First-principles data

[r2SCAN] VO [Cmcm]: density = 5.71 g/cm³, energy above competing phases = 44 meV/atom, cohesive energy = 5.98 eV/atom [experiment: VO (Fm-3m): cohesive energy = 6.193 eV per atom (heats of formation); VO (rock salt, Fm-3m): density = 5.55 g/cm³ (298.15 K, highly defective lattice, about 15% below X-ray density, pyknometry)]
[r2SCAN] AlBS3 (110) [Cc]: surface energy = 0.38 J/m²
[anisotropic Eliashberg theory in r²SCAN] V3AlC2 [P63/mmc]: superconducting temperature by anisotropic Eliashberg theory in r2SCAN, with any correction for spin-orbit coupling = 0.0 K
[HSE06] Mg3H4O [R-3m]: calculated least direct gap = 5.29 eV
[r²SCAN, at 300 K with vibrations] Be6Ge2SiO12 [P-1]: volume at 300 K with vibrations by r2SCAN = 9.33 Å³ per atom
[Boltzmann equation in PET-MAD, on a structure that the potential relaxed and DFT didn't] MgCdZnP2 [I41/acd], temperature: 300: mean lattice thermal conductivity at 300 K by the Boltzmann equation in a learned potential = 0.70 W/(m K), lattice thermal conductivity in its best direction at 300 K by the Boltzmann equation in a learned potential = 0.75 W/(m K), lattice thermal conductivity in its worst direction at 300 K by the Boltzmann equation in a learned potential = 0.61 W/(m K), ratio of the best direction's lattice thermal conductivity to the worst's at 300 K by the Boltzmann equation in a learned potential = 1.23, mean lattice thermal conductivity with one isotope of each element at 300 K by the Boltzmann equation in a learned potential = 0.70 W/(m K), mean width of the phonons, as a share of their frequency, at 300 K by the Boltzmann equation in a learned potential = 3.80 %
[r2SCAN] SrGa2As2 (21-30) [P63/mmc]: surface energy = 0.76 J/m²
[r2SCAN] Zr7N6H2 [P63/mmc]: net moment = 0.00 μB per atom
[r²SCAN+U] BeCo2O4 [Fd-3m]: energy of formation = -1.73 eV per atom
[r2SCAN] MgZnSc6Ti8N16 [P222]: volume = 10.2 Å³ per atom
[r2SCAN] Li2PdAg (311) [Fm-3m]: work function = 3.29 eV
[HSE06] Al3BC [P63/mmc]: energy of formation = 0.16 eV per atom